First-principles data

According to HSE06, Ba on Al's site in InAlP2 [P-4m2] (remark: a further charge may be stable; not checked against measurements) has a q_min (lowest stable charge state) of -1 e. According to HSE06, Nb on Zn's site in Zn4SeS3 [P-43m] (an ordered alloy) has a q_min (lowest stable charge state) of 0.00 e. At the HSE06 level, Rh on the B site in c-boron monoarsenide shows a q_min (lowest stable charge state) of -1 e. According to DD-RSH-CAM, Re on the Ga site in CuAu-ordered AlGaAs2 [P-4m2] (atomically ordered alloy) has a q_min (lowest stable charge state) of -1 e.